Simulation summary

Q: What does HSE (33% exact exchange) defect energies in mass action give for (Zn, Te)-codoped GaSb (10^19.65 and 10^17.85 cm⁻³, respectively) grown at 525 °C with anion share 1 under a hydrogen partial pressure of 10^−1 bar and post-annealed at 400 °C (remark: in holes, at the solubility limit)?
A: The log10 of the doping limit per cm³ is 20.37.

Task: estimate the VASP (PBEsol) result for zinc-doped GaAs with a dopant concentration of 10^18 cm⁻³, grown at 400 °C and anion share 0.5 (remark: in holes, at the solubility limit).
Answer: log10 of the doping limit per cm³ 20.11

Task: estimate the VASP (PBEsol with hybrid band edges) result for CdTe with 50% ZnTe, doped with 10^16.8 cm⁻³ P, grown at 1000 °C with anion share 0.15 and 10^0 bar of hydrogen, annealed at 400 °C (remark: in holes, at the solubility limit).
Answer: log10 of the doping limit per cm³ 18.99

Task: estimate the VASP (PBEsol with hybrid band edges) result for SnS, doped with 10^19.7 cm⁻³ Na, grown at 500 °C with anion share 1 (remark: in holes, at the solubility limit).
Answer: log10 of the doping limit per cm³ 20.23

Q: What does VASP (PBEsol with hybrid band edges) give for GaSe, doped with 10^17.9 cm⁻³ Zn, grown at 900 °C with anion share 1 and 10^0 bar of hydrogen (remark: in holes, at the solubility limit)?
A: The log10 of the doping limit per cm³ is 15.69.

Q: What does VASP (PBEsol) give for MoS2, doped with 10^20.62 cm⁻³ P, grown at 1100 °C with anion share 0.75 and 10^0 bar of hydrogen (remark: hydrogen from H2 or its compound with the anion, whichever gives it the lower chemical potential; in holes, at the solubility limit)?
A: The log10 of the doping limit per cm³ is 18.26.

Q: What does our DFT code (r2SCAN) give for GaAs, doped with 10^19.5 cm⁻³ Be, grown at 550 °C with anion share 0.7 (remark: in holes, at the solubility limit)?
A: The log10 of the doping limit per cm³ is 20.22.

Q: What does our DFT code (r2SCAN) give for B-doped 3C-SiC (10^16.5 cm⁻³) grown at 2200 °C with an anion share of 1 (remark: in holes, at the solubility limit)?
A: The log10 of the doping limit per cm³ is 19.65.

Q: What does VASP (PBEsol) give for lithium-doped SnSe with a dopant concentration of 10^19 cm⁻³, grown at 500 °C with anion share 1 and a hydrogen partial pressure of 10^0 bar (remark: in holes, at the solubility limit)?
A: The log10 of the doping limit per cm³ is 20.45.

Q: What does VASP (PBEsol with hybrid band edges) give for annealed Ga-doped Ge (Ga content 10^20.35 cm⁻³, growth temperature 400 °C, hydrogen pressure during growth 10^−1 bar, annealing temperature 300 °C) (remark: in holes, at the solubility limit)?
A: The log10 of the doping limit per cm³ is 20.12.

Task: estimate the HSE06 defect energies with PBEsol corrections in mass action result for Ga-doped 4H-SiC (10^18.3 cm⁻³) grown at 1800 °C with an anion share of 1 (remark: in holes, at the solubility limit).
Answer: log10 of the doping limit per cm³ 16.95

Task: estimate the VASP (PBEsol with hybrid band edges) result for c-BN with 10^18.6 cm⁻³ of Be incorporated during growth (1700 °C, anion share 1, 10^−0.5 bar hydrogen) and a subsequent anneal at 700 °C (remark: hydrogen from H2 or its compound with the anion, whichever gives it the lower chemical potential; in holes, at the solubility limit).
Answer: log10 of the doping limit per cm³ 16.17

Q: What does our DFT code (r2SCAN) give for Si:Ga ([Ga] = 10^20.12 cm⁻³) grown at 600 °C (remark: in holes, at the solubility limit)?
A: The log10 of the doping limit per cm³ is 19.39.

Q: What does our DFT code (r2SCAN) give for phosphorus-doped CdTe with a dopant concentration of 10^17 cm⁻³, grown at 800 °C with anion share 0 and a hydrogen partial pressure of 10^0 bar (remark: in holes, at the solubility limit)?
A: The log10 of the doping limit per cm³ is 19.64.

Task: estimate the VASP (PBEsol with hybrid band edges) result for GaAs–40% AlAs solid solution with 10^17.6 cm⁻³ Be doping, grown at 900 °C (anion share 0.7) (remark: in holes, at the solubility limit).
Answer: log10 of the doping limit per cm³ 19.64

Task: estimate the HSE06 defect energies with mass action result for niobium-doped WSe<sub>2</sub> with a dopant concentration of 10^19 cm⁻³, grown at 1000 °C and anion share 0.7 (remark: in holes, at the solubility limit).
Answer: log10 of the doping limit per cm³ 20.96

Task: estimate the DFT code (r2SCAN) result for Mg-doped CuAlO<sub>2</sub> (10^17.5 cm⁻³) grown at 1100 °C with an anion share of 0.8 and a Cu share of 1 (remark: in holes, at the solubility limit).
Answer: log10 of the doping limit per cm³ 20.67

Task: estimate the DFT code (r2SCAN) result for the 3C polytype of SiC containing 10^19 Al dopant atoms/cm³ after 1800 °C growth in a 10^−1 bar hydrogen ambient with anion share 0.5 followed by annealing at 1200 °C (remark: hydrogen from H2 or its compound with the anion, whichever gives it the lower chemical potential; in holes, at the solubility limit).
Answer: log10 of the doping limit per cm³ 20.25

Q: What does our DFT code (r2SCAN) give for Si:Be ([Be] = 10^20.62 cm⁻³) grown at 900 °C (remark: in holes, at the solubility limit)?
A: The log10 of the doping limit per cm³ is 15.83.

Task: estimate the VASP (PBEsol) result for ZnTe doped to 10^18.3 cm⁻³ with arsenic, grown at 1000 °C in 10^−1 bar of hydrogen with the anion chemical potential a fraction 0.3 of the way from the anion-poor to the anion-rich limit, and subsequently annealed at 500 °C (remark: in holes, at the solubility limit).
Answer: log10 of the doping limit per cm³ 20.43

Task: estimate the DFT code (r2SCAN) result for Zn-doped CuGaS<sub>2</sub> (10^18 cm⁻³) grown at 400 °C with an anion share of 1 and a Cu share of 1 (remark: in holes, at the solubility limit).
Answer: log10 of the doping limit per cm³ 20.79

Q: What does our DFT code (r2SCAN) give for the 4H polytype of SiC containing 10^18.4 Al atoms/cm³ and 10^17.2 Sn atoms/cm³ as dopants after growth at 2200 °C in a 10^−1 bar hydrogen ambient with anion share 1 (remark: hydrogen from H2 or its compound with the anion, whichever gives it the lower chemical potential; in holes, at the solubility limit)?
A: The log10 of the doping limit per cm³ is 20.65.

Q: What does VASP (PBEsol) give for ZnSe, doped with 10^15.87 cm⁻³ Li, grown at 1000 °C with anion share 0.45 (remark: in holes, at the solubility limit)?
A: The log10 of the doping limit per cm³ is 18.98.

Task: estimate the DFT code (r2SCAN) result for nitrogen-doped ZnTe with a dopant concentration of 10^19.4 cm⁻³, grown at 300 °C and anion share 0.31 (remark: in holes, at the solubility limit).
Answer: log10 of the doping limit per cm³ 14.76

Q: What does our DFT code (r2SCAN) give for germanium-doped AlSb with a dopant concentration of 10^18.7 cm⁻³, grown at 900 °C and anion share 0 (remark: in holes, at the solubility limit)?
A: The log10 of the doping limit per cm³ is 20.43.

Q: What does HSE (33% exact exchange) defect energies in mass action give for GaAs + 40% GaP (dopants: Be 10^17.9/cm³ and Sb 10^20.5/cm³, growth conditions: 1000 °C and anion share 0.5) (remark: in holes, at the solubility limit)?
A: The log10 of the doping limit per cm³ is 19.86.

Task: estimate the DFT code (r2SCAN) result for lithium-doped SnO with a dopant concentration of 10^19.6 cm⁻³, grown at 680 °C and anion share 1 (remark: in holes, at the solubility limit).
Answer: log10 of the doping limit per cm³ 20.20

Q: What does VASP (PBEsol with hybrid band edges) give for zinc-doped GaP with a dopant concentration of 10^16.9 cm⁻³, grown at 800 °C and anion share 0.5 (remark: in holes, at the solubility limit)?
A: The log10 of the doping limit per cm³ is 19.03.

Task: estimate the VASP (PBEsol with hybrid band edges) result for niobium-doped WS<sub>2</sub> with a dopant concentration of 10^20.52 cm⁻³, grown at 1100 °C and anion share 0.9 (remark: in holes, at the solubility limit).
Answer: log10 of the doping limit per cm³ 20.57

Task: estimate the VASP (PBEsol with hybrid band edges) result for AlSb doped to 10^19.3 cm⁻³ with zinc, grown at 600 °C in 10^−1 bar of hydrogen with the anion chemical potential a fraction 0.9 of the way from the anion-poor to the anion-rich limit, and subsequently annealed at 400 °C (remark: in holes, at the solubility limit).
Answer: log10 of the doping limit per cm³ 19.54

Task: estimate the DFT code (r2SCAN) result for GaSb–46% GaAs solid solution with 10^19.62 cm⁻³ Be doping, grown at 400 °C (anion share 0.7) (remark: in holes, at the solubility limit).
Answer: log10 of the doping limit per cm³ 20.16

Task: estimate the VASP (PBEsol with hybrid band edges) result for Si with 35% Ge, doped with 10^16.7 cm⁻³ B and 10^17 cm⁻³ C, grown at 600 °C with 10^−1 bar of hydrogen, annealed at 300 °C (remark: in holes, at the solubility limit).
Answer: log10 of the doping limit per cm³ 18.07